- Pd2AuCu3 (space group P4/mmm): MACE-MPA-0 (machine-learned potential) volume 14.2 Å³ per atom
- rock-salt BaO (space group Fm-3m), +2.4% biaxial strain in the (001) plane, other dimensions held: r2SCAN energy relative to the unstrained cell 12.59 meV/atom, mean in-plane stress, positive in tension 3.661 GPa
- Cu4S2Se3Sn2Te (space group P1): MACE-MPA-0 (machine-learned potential) energy of formation -0.27 eV per atom
- GePd2SiTi2 (space group R3m), -1.2% biaxial strain in the (0001) plane: PET-OMat-S (machine-learned potential) volume 17.0 Å³ per atom
- BiCa2Sn (space group P4/mmm): r2SCAN+SOC computed band gap 0.00 eV
- ZnIn2SnN4 (space group I-42m): SOGGA (remark: without LO-TO splitting) top optical phonon 613 cm⁻¹
- C6HfMo3Ta2 (space group P4/mmm): PET-MAD-S 1.6 (machine-learned potential) volume 10.9 Å³ per atom
- B2CaO6Y (space group R-3): MACE-MPA-0 (machine-learned potential) volume 12.9 Å³ per atom
- AuCuRhZn (space group Pmmm): HSE06 computed band gap 0.00 eV
- As2GaSb (space group R-3m): SOGGA density of states within about 0.2 eV of the Fermi level 0.322 states/eV per atom, mean Fermi velocity 12.51 10⁵ m/s, Drude plasma energy (mean over directions) 8.471 eV, Drude plasma energy (in the basal plane) 8.308 eV, Drude plasma energy (along c) 8.786 eV, resistivity times mean free path, ρλ (mean over directions) 9.662 10⁻¹⁶ Ω m²
- In4La3S12Y (space group Pm): PBEsol (remark: doubtful: the cell and its end members may not have kept one structure) energy of mixing from YInS3 and LaInS3 in the Pnma structure 1.802 meV/atom
- Ag2Al (space group C2/c): SOGGA11 density of states within about 0.2 eV of the Fermi level 0.321 states/eV per atom
- SrTe (strontium telluride) (space group P63/mmc), at 3 GPa: optB88-vdW volume 35.3 Å³ per atom
- Nb2V (space group Cmmm): HSE06 (remark: without LO-TO splitting) top optical phonon 239 cm⁻¹
- Fe2Si (space group P-3m1), +2.25% shear strain between [0001] and [11-20]: CHGNet 0.3.0 (machine-learned potential) energy relative to the unstrained cell 0.431 meV/atom, shear stress 0.551 GPa
- AlIr2SiSr2 (space group P4mm), -3% biaxial strain in the (001) plane: LDA density of states within about 0.2 eV of the Fermi level 0.609 states/eV per atom, energy relative to the unstrained cell 25.08 meV/atom, mean in-plane stress, positive in tension -5.804 GPa
- CdP3SbSi2Zn (space group P1), at 4 GPa: PBEsol volume 20.7 Å³ per atom
- MgSe3TeZn3 (space group Amm2): HSE06 computed band gap 2.17 eV
- CdAlSbS (space group R3m): HISS computed band gap 1.35 eV
- LuO2SSc (space group P4mm), on the lattice of LaScO2S: TPSSh computed smallest direct gap 3.942 eV
- AgAsCaSr (space group F-43m): evGW0@r2SCAN (remark: doubtful: the gap is so narrow that the bands may be crossed or inverted) computed band gap 0.11 eV
- Ca3SSrTe3 (space group Amm2): r2SCAN hole mass (harmonic mean over directions) 0.427 m_e, highest zone-centre vibration of the computed cell 236.2 cm⁻¹, energy of mixing from SrCa3S4 and SrCa3Te4 in the Cmmm structure 43.73 meV/atom
- Au2Ti (space group I4/mmm): HSE06 density of states within about 0.2 eV of the Fermi level 0.314 states/eV per atom, spin polarisation near the Fermi level 32.54 %, largest spin moment on one atom 0.667 μB
- GeHf2 (space group I4/mcm), +4.5% uniaxial strain along [100]: rev-vdW-DF2 (remark: doubtful) density of states within about 0.2 eV of the Fermi level 0.375 states/eV per atom